compound	symmetry	case	theory	surface formation energy [J/m2]
Tl2Ta3NbO11	C2/c	(011) surface	r²SCAN	0.9
Fe5CoB2(1 1 1) surface	Pmn21	-	r²SCAN	2.5
PbSn3O8(2 0 1) surface	P2/m	-	r2SCAN+rVV10	1.4
Ba3Y4O9(10-17) surface	R3	-	r²SCAN	1.1